When Ta₂Se [P4/nmm] (under biaxial strain of +3% in the (001) plane, other dimensions fixed) is calculated with HSE06+D3(BJ), the N(E) within ~0.2 eV of E_F is 0.421 states/eV per atom, the elastic strain energy is 41.81 meV atom⁻¹ and the half-trace of the in-plane stress tensor (compression negative) is 11.95 GPa. We ran PBEsol on Co₃Ge [Pm-3m] and found that its N(E) within ~0.2 eV of E_F is 1.682 states/eV per atom, its Fermi-surface average of v_F is 1.445 10⁵ m/s, its spin polarization near E_F is -53.44 % and its maximum atom-resolved spin moment is 0.920 Bohr magnetons. When InGa₂BSb₃P [Cm] (in the InGa₂BAs₃P lattice) is calculated with optB86b-vdW, the N(E) within ~0.2 eV of E_F is 0.120 states/eV per atom. We ran PBEsol on YPd6Al [P4/mmm] and found that its N(E) within ~0.2 eV of E_F is 0.720 states/eV per atom, its isotropic shear modulus μ (Hill approximation) is 55.35 GPa, its Hill Young's modulus E_H is 149.3 GPa, its elastic tensor component C11 is 204.0 GPa, its elastic tensor component C12 is 138.2 GPa and its elastic tensor component C13 is 146.2 GPa. We ran rVV10 on SrAgBi [I4₁md] (pressure: 1 GPa) and found that its N(E) within ~0.2 eV of E_F is 0.335 states/eV per atom. We ran TPSS on ScRhPt₂ [P4/mmm] and found that its N(E) within ~0.2 eV of E_F is 0.810 states/eV per atom and its Fermi-surface average of v_F is 4.309 10⁵ m/s. When TiTaWRu [P4mm] is calculated with vdW-DF2, the N(E) within ~0.2 eV of E_F is 0.681 states/eV per atom, the Fermi-surface average of v_F is 4.143 10⁵ m/s, the intraband plasma frequency ω_p (isotropic average) is 5.219 eV, the Drude ħω_p (ab-plane component) is 5.446 eV, the c-axis Drude plasma frequency is 4.733 eV and the bulk resistivity × MFP, directional mean is 10.37 10⁻¹⁶ Ω m². We ran r2SCAN on Cr₄Zn [I4/m] and found that its N(E) within ~0.2 eV of E_F is 0.764 states/eV per atom.